First-principles data

Formula & Case & Method & Remark & Result \\
\hline
bare TiN(100) & reaction Ru(tmm)(CO)3 → Ru(tmm)(CO)2* + CO* (Ru(tmm)(CO)3 = tricarbonyl(trimethylenemethane)ruthenium) at a full inhibitor layer of 2,2,6,6-tetramethyl-3,5-heptanedione (enol) (bound by Hthd → C11H19O2* + ½ H2; 1.7 per nm²), 1.78 nm² cell, gas at 10 Pa & transition-state theory on rev-vdW-DF2//r2SCAN+rVV10 & not checked against measurements; from a constrained structure, not a true saddle; the product can fall back, so it assumes a further step that takes 1 s; with estimated vibrations & log10 of the site-normalised net rate (s⁻¹) at 150 °C, parallel reactions not considered -18.8; log10 of the site-normalised net rate (s⁻¹) at 250 °C, parallel reactions not considered -17.9; log10 of the site-normalised net rate (s⁻¹) at 350 °C, parallel reactions not considered -17.1 \\
amorphous SiO2 with 4.1 OH per nm², carrying the product of O-H* + Mo(MeCp)(CO)2(NO) → O-Mo(CO)2(NO)* + MeCpH & reaction Mo(CO)2(NO)* + H2 → MoH(CO)2(NO)* + H* (with that H on an atom that held the fragment), at a gas pressure of 10 Pa, in a 1.45 nm² simulation cell & transition-state theory on optB88-vdW//r2SCAN+rVV10 & not checked against measurements; one patch of a glass that a learned potential made; the product can fall back, so it assumes a further step that takes 1 s; the slab has a lower form; with estimated vibrations & log10 of the site-normalised net rate (s⁻¹) at 150 °C, parallel reactions not considered -19.5; log10 of the site-normalised net rate (s⁻¹) at 250 °C, parallel reactions not considered -17.8; log10 of the site-normalised net rate (s⁻¹) at 350 °C, parallel reactions not considered -16.7; log10 of the site-normalised net rate (s⁻¹) at 450 °C, parallel reactions not considered -15.9 \\
a-HfO$_2$ with 6.7 F/nm² & reaction F* + HfCp(NMe2)3 → NMe2* + Hf(C5H5)F(NMe2)2 (HfCp(NMe2)3 = (cyclopentadienyl)tris(dimethylamido)hafnium), A = 1.19 nm² per cell & r2SCAN+rVV10 & one patch of a glass that a learned potential made; the saddle may be that of another motion; the slab has a lower form & net Bader charge of the reacting F atom at the TS -0.78 e; net Bader charge of the reacting N atom at the TS -1.25 e \\
clean Ru(0001) surface & reaction HfCl4 → HfCl3* + Cl* at a full inhibitor layer of butylsilane (bound by SiH3(nBu) → SiC4H10* + H2; 6.3 per nm²), less one molecule per cell,, at a gas pressure of 10 Pa, in a 1.57 nm² simulation cell & transition-state theory on optB88-vdW//r2SCAN+rVV10 & not checked against measurements; from a constrained structure, not a true saddle; the inhibitors move aside, over an unknown barrier; the product can fall back, so it assumes a further step that takes 1 s; the reference layer relaxed to a lower form; the top may be a constrained point on the way into the layer; with estimated vibrations & log10 of the site-normalised net rate (s⁻¹) at 150 °C, parallel reactions not considered -27.6; log10 of the site-normalised net rate (s⁻¹) at 250 °C, parallel reactions not considered -24.8; log10 of the site-normalised net rate (s⁻¹) at 350 °C, parallel reactions not considered -22.9 \\
clean W(110) surface & reaction C3H4F3S* → C3H4F3* + S* at a full inhibitor layer of CF3C2H4SH (bound by CF3C2H4SH → C3H4SF3* + ½ H2; 6.1 per nm²), A = 1.48 nm² per cell & r2SCAN+rVV10 & this method missed its lab check on layers' densities and losses; the top and products are at different molecules of the layer & reaction barrier 0.50 eV \\